DFT results

crystal  case  method  remark  result
extra gallium atom in a borosilicate glass with four B to 15 Si atoms  charge +1, mean over cells  DFT-r2SCAN  the glass is a bond-switching model  Bader charge of Ga in the initial-state minimum before the hop 0.88 e; M_tot (initial state of migration) 0 Bohr magnetons; nearest-neighbour distance of Ga in the initial state of migration 2.50 Å; E_strain of the glass (initial state of migration) 0.31 eV
Ca-Ta co-doped wurtzite GaN with 33.3% Ca and 16.7% Ta on the cation sites  stress-free, one quasi-random Ga24Ca16Ta8N48 cell, uniform polarization reversal through the layered hexagonal structure  DFT-r2SCAN  the same calculation in r2SCAN+rVV10 missed its lab check; real films switch at far lower fields  forward intrinsic coercive field (maximum-slope estimate from the switching path) 15.9 MV/cm; Ec,int from the path's maximum slope, backward direction 17.8 MV/cm
the gas-phase reaction InCp + HF → InF + CpH  -  PBE0-D3(BJ)  not checked against measurements; the saddle lies below the separated products; the barrier from the reactants' complex may be much higher  single-step enthalpy of the transition state relative to separated reactants at 298 K 13.7 kJ mol⁻¹; entropy of activation at 298 K and 1 bar (elementary step, from separated reactants) -124 J/(mol K)
reduced-density amorphous InGaZnO₄ (ρ = 5.24 g cm⁻³)  O atom (bonded to 1 In and 2 Zn; 3.30 Å from the defect) at interstitial H (charge +1; as a hydroxyl; nearest metals Zn at 2.4 Å, In at 2.5 Å, In at 2.7 Å, In at 2.7 Å and Zn at 3.6 Å)  DFT-r2SCAN  not checked against measurements; a learned potential made the glass; without the cell's charged background, about 0.2 eV higher per unit of positive charge; with the core hole its sign may differ  initial-state O 1s core-level binding energy shift relative to the O average in the defect-free film -0.42 eV; O 1s binding energy shift without final-state effects, relative to the same atom in the absence of the defect 0.18 eV
Cl-terminated Si₀.₅Ge₀.₅(100)-(2×1) (one Cl per dimer atom)  recoil ejection of Cl from the surface, kick 50° from the outward normal at a random open azimuth to the Cl atom, which has 1 Cl-Ge bond to the surface and is outermost, 1.22 nm² cell at 0 K  HSE06 on r²SCAN geometries  not checked against measurements  energy cost of removing a neutral chlorine atom with all atomic positions fixed 3.54 eV
amorphous SiO₂ surface at a coverage of 4.1 OH per nm²  surface O atom (bonded to Si, and to C of the adsorbate; 2.2 Å below the adsorbate-free surface's top heavy atom) beside reacted C2H4 (inserted into a surface Si-O bond), coverage 0.69 per nm²  r²SCAN ΔSCF on r²SCAN+rVV10 geometries  its lab check passed, but had no case like this; one small patch, and a learned potential made the glass; the surface is metastable, as it has a lower form; other products may be lower  BE(O 1s) relative to E_vac of the surface prior to adsorption (single-line experimental calibration) 538.09 eV; ΔBE(O 1s) vs. the substrate peak -0.11 eV; initial-state part of BE(O 1s) − BE(substrate O 1s) -0.01 eV; O 1s XPS shift due to final-state effects, measured from the substrate's own peak -0.10 eV
Pca2₁ Hf₀.₅Zr₀.₅O₂ with 6.25% Ga on cation sites, compensated by vacancies on 1.56% of O sites  (001) film at -3% biaxial strain, one quasi-random Hf15Zr15Ga2O63 cell, uniform polarization reversal through the tetragonal structure  DFT-PBEsol  not checked against measurements  activation barrier for ferroelectric switching 62.9 meV per formula unit; end-point energy difference of the switching path (final minus initial) at fixed dopant arrangement 36.2 meV per formula unit; half of the polarisation reversal 2P_s along the c-axis 55.8 μC cm⁻²
atomic H adsorbed on fluorinated wurtzite ZnO(0001), with 5.6 bridging F per nm²  coverage 0.92 per nm²  r²SCAN+rVV10  a self-trapped state could be lower; the gap nearly closes, so it's sensitive to the cell and method; the slab has an unscreened polarization field; a bond of the surface opens  minimum H-F distance between adsorbate H and surface F 1.14 Å